Simulation summary

| formula | space group | method | B_0 [GPa] |
|---|---|---|---|
| Pt3PdSi4 | P21/m | SevenNet-0 (machine-learned potential) | 155 |